Simulation summary

* AlN in No. 186, ordered alloy with S substituting for 1 of 8 N atoms, wurtzite phase, neutral Al8N7S cell with P3m1 symmetry: PBEsol average lattice constant a (per host unit cell) 3.192 Å, mean c lattice constant per host cell 5.172 Å
* Si in No. 227, ordered alloy with C substituting for 1 of 8 Si atoms, charge-neutral Si7C cell with P-43m symmetry: RPBE average lattice constant a (per host unit cell) 5.222 Å